Calculations on Nb2O5 in P2_12_12_1 with DFT (r2SCAN) yield a maximum squared thickness-shear coupling factor of 8.2 %, a max. e31,f (clamped film) of 0.95 C/m² and a largest energy harvesting figure of merit e_31,f²/ε of 4.0 GPa.

With r²SCAN+rVV10 and r²SCAN, we obtain for SrLa2Te4 in I-42d a maximum squared thickness-shear coupling factor of 1.5 %, a max. e31,f (clamped film) of 0.31 C/m² and a largest energy harvesting figure of merit e_31,f²/ε of 0.56 GPa.

With r²SCAN+rVV10 and r²SCAN, we obtain for K(NH3)2NH2 in C222_1 a maximum squared thickness-shear coupling factor of 0.6 %, a max. e31,f (clamped film) of 0.08 C/m² and a largest energy harvesting figure of merit e_31,f²/ε of 0.14 GPa.

Calculations on huntite-type HoAl3(BO3)4 with DFT (r2SCAN) yield a maximum squared thickness-shear coupling factor of 10.7 %, a max. e31,f (clamped film) of 1.53 C/m² and a largest energy harvesting figure of merit e_31,f²/ε of 26.7 GPa.